DFT results

We ran r²SCAN and r²SCAN+rVV10 on ZnGa2Te3Se (P1) (remark: signs depend on the cell's orientation) and found that its r41^ion is 0.21 pm/V, its r63^ion is 0.12 pm/V, its r52^ion is 0.18 pm/V, its r23^ion is 0.32 pm/V, its r42^ion is -0.06 pm/V and its r51^ion is -0.54 pm/V. We ran PBEsol + spin-orbit coupling on Bi2AsTe (R-3m) and found that its superconducting gap Δ is 0.63 meV, its relative width of the superconducting gap distribution is 36 %, its London penetration depth λL is 43 nm, its coherence length in the superconducting state is 170 nm, its phonon-enhanced Sommerfeld coefficient is 8.8 mJ/(K² mol of formula units) and its spin-summed density of states at the Fermi energy is 0.50 per eV per atom.